Computed values

[r2SCAN+SOC] CaLaRh₂ intermetallic (P4/mmm, no. 123), neutral La-on-Ca antisite defect, 32-atom supercell, elemental reference states (remark: doubtful: it includes the strain energy of another functional's geometry): defect formation enthalpy ΔHf = -0.55 eV
[DFT-LDA] YAlCO(112̄0) surface (P6₃mc, no. 186), thickness t = 8.6 Å: EA = 2.52 eV
[DFT-LDA] SiP (R-3m), sheet, 1 layer: EA = 4.38 eV
[DFT (PBEsol)] Ca3Ag7Zn2 (R-3m): ΔHf = -0.25 eV per atom